Calculated properties

HSE06 ΔSCF on r²SCAN+rVV10 geometries predicts that a surface Ga atom (bonded to H and 3 N; 0.2 Å above the adsorbate-free surface's top heavy atom) beside reacted SiH4 (split into SiH3 (on N) and H (on Ga)) on clean GaN(10$\bar{1}$0) slab (coverage = 1.01/nm2) (remark: its lab check passed, but had no case like this; its calibration, in a metal, may not carry over; other products may be lower) has an E$_{B}$(Ga 2p3/2) (adsorbate-free surface E$_{vac}$ = 0, calibrated to one experimental line) of 1121.97 eV.